DFT-r2SCAN gives CuNbO3 (P2_1/c, no. 14) an elastic constant C46 of 8.4 GPa.